First-principles data

With DSH, we obtain for C6H14S5 (C2) (under an applied pressure of 3 GPa) a computed minimum direct band gap of 6.287 eV.
Calculations on NaAlSe2 (I-42d) (uniaxial strain ∥ [110]: +1.6%, transverse dimensions constant) with r2SCAN+D3(BJ) yield a computed bandgap of 3.3 eV.